Crystal  Symmetry  Functional  Remark  Formation energy [eV per atom]
Al4CuRh3  P4/mmm, #123  BEEF-vdW  -  -0.87
GaNaK2I4  P2/m, #10  HSE  -  -1.30
PbAgLiF6  P312, #149  SevenNet-0 (machine-learned potential)  -  -1.91
ordered GaP0.4Sb0.6  R3m, #160  DFT-LDA  doubtful: it includes the strain energy of another functional's geometry  -0.18